First-principles data

A thin (110)-oriented layer of sodium telluride (Na2Te) (~8 Å thick, outermost Na replaced by Li) was studied in PBE, where its ionization potential equals 4.99 eV. Within PBE, the (10-10) surface of wurtzite ZnSe (P63mc) (10.5 Å film) is found to have an ionization potential of 5.69 eV. Experimentally, ZnSe (F-43m) has an ionisation energy of 6.76 eV. A two-dimensional structure of Bi1 Sb1 Se1 Te2 (P2_1/m) (1-layer) was studied in PBE+D3(BJ), where its ionization potential equals 5.11 eV. A (010)-oriented surface of Ge1 Sb2 Sn1 Te5 (Cm) (12.2 Å thick layer) was studied in PBEsol, where its ionization potential equals 4.52 eV. Within PBE+D3(BJ), a two-dimensional structure of Br1 I1 Mg1 (P3m1) (N = 3 layers) (remark: doubtful) is found to have an ionization potential of 6.20 eV. A two-dimensional structure of Ga1 In3 S1 Se3 (Cm) (N = 2 layers) was studied in HSE06@PBE, where its ionization potential equals 6.12 eV. Within PBE+D3(BJ), a (010)-oriented surface of Au1 Ga1 O3 (Cc) (18.8 Å thick layer) is found to have an ionization potential of 6.34 eV. Within PBEsol, a (11-20)-oriented surface of Ga1 In3 N4 (R3m) (3.4 Å thick layer) is found to have an ionization potential of 5.56 eV. Within PBEsol, a (11-20)-oriented surface of wurtzite tin carbide (P6_3mc) (hydrogen-terminated film, 7.1 Å thick) is found to have an ionization potential of 4.76 eV. A (010)-oriented surface of Al1 In1 O3 (Cc) (9.2 Å thick layer) was studied in PBE, where its ionization potential equals 6.56 eV. Within HSE06@PBE, a two-dimensional structure of 1T-tin(IV) selenide (P-3m1) (N = 2 layers) is found to have an ionization potential of 6.38 eV. Within LDA, a sheet of GeS2 is found to have an ionization potential of 5.70 eV. Within PBEsol, a (11-20)-oriented surface of Ga1 In1 P2 (P3m1) (6.1 Å thick layer) is found to have an ionization potential of 5.57 eV. A (001)-oriented surface of rock-salt cesium chloride (10.3 Å thick layer) was studied in HSE06@PBE, where its ionization potential equals 6.81 eV. As measured, CsCl (Pm-3m) has an ionisation energy of 7.71 eV (photoelectric threshold). Within LAK, a thin (100)-oriented layer of zirconium oxide (ZrO2) (ca. 9 Å thick) is found to have an ionization potential of 5.41 eV. Within PBE+D3(BJ)+SOC, a (10-10)-oriented surface of wurtzite aluminum arsenide (7.0 Å thick layer) is found to have an ionization potential of 5.37 eV. In experiments on AlAs (F-43m), the ionisation energy is 6 eV.